First-principles data

According to ωB97M-V/C-PCM//B3LYP-D4, the aqueous cleavage of the Si-N bond of Si(NH2)2-NH in the ring Si(NH2)2NH(SiH2NH)2 (a cluster model of silicon nitride) by water (helped by H3PO4) (3 further explicit waters, etchant at 1 mol/L, associative path) (remark: this method missed its lab check) has a ΔG(TS4) vs. separated reactants (H transfer, 25 °C) of 6.4 kJ/mol, a Gibbs free energy change from the separated reactants to the fourth intermediate (an adduct) at 25 °C of -14.8 kJ/mol, a Gibbs energy at 25 °C of the fifth transition state, in which the silicon–nitrogen bond breaks, measured from the separate reactants of -10.0 kJ/mol and a relative free energy of the product complex (PC) at 25 °C, with the sum of the isolated reactants set to zero of -69.2 kJ/mol. According to PBE0-D3(BJ), the gas-phase reaction SrI2 → SrI + I (remark: not checked against measurements) has a BDE_298 of 342.8 kJ/mol and a reaction entropy change at 298 K, 1 bar of 114 J/(mol K). At the harmonic transition-state theory on r²SCAN+rVV10//rev-vdW-DF2 level, bond scission in SiBrN(CH3)2* yielding SiN(CH3)2* + Br* on hexagonal MoSi2(10-11) terminated by Si atoms (remark: the same calculation in rev-vdW-DF2 missed its lab check on barriers) shows a log10 of the rate constant of the forward reaction in s⁻¹ at 200 °C of 7.0, a log10 of the rate constant of the forward reaction in s⁻¹ at 300 °C of 8.1 and a log10 of the rate constant of the forward reaction in s⁻¹ at 400 °C of 8.9. At the transition-state theory on optB88-vdW//r²SCAN+rVV10 level, the reaction O-H* + MoO2Br2 → O-MoO2Br* + HBr at a full inhibitor layer of acetic acid (bound by AcOH + OH* → C2H3O2* + H2O; 3.4 per nm²), less one molecule per cell, on a-SiO2 with an OH site density of 4.1 sites/nm² (1.45 nm² cell, gas at 10 Pa) (remark: not checked against measurements; one patch of a glass that a learned potential made; the slab has a lower form; with estimated vibrations) shows an Ea(from adsorbed state, 400 °C) in the Arrhenius rate law of 0.83 eV, a log10(k/s⁻¹) from the adsorbed state at 400 °C of 7.0, a log10 of the rate constant of the reverse reaction in s⁻¹ at 400 °C of 9.5, an Arrhenius activation energy for desorption of the gaseous product at 400 °C of 0.30 eV, a lg(k_des/s⁻¹) for gaseous product desorption, T = 400 °C of 12.5 and a log10 of the reactive sticking coefficient at 400 °C of -4.3. At the HSE06 on r²SCAN geometries level, the intrinsic stacking fault on (111) in AlAs [F-43m] (with 10×10²⁰ free holes per cm³) (remark: not checked against measurements; the cell has little or no gap) shows a fault energy per unit area of 18.3 mJ/m². According to r²SCAN, Mo (molybdenum) [#229] (in compression along [100], other stresses relaxed) has a relative volume change at 10.5% compressive strain of -3.8 % and a relative volume change at 12% compressive strain of -3.4 %. At the r²SCAN+rVV10 level, CoCp(CO)2 adsorbed on bare monoclinic ZrO2(-111) (coverage 0.75 per nm², intact) (remark: not checked against measurements) shows an adsorbate binding energy Eb (more negative = stronger binding) of -1.53 eV. At the rev-vdW-DF2 level, Hf/N-terminated HfN(100) with adsorbed CH2CHCH (remark: this method missed its lab check) shows a ΔE_form (ref. CH4(g) and H2(g)) of 2.65 eV.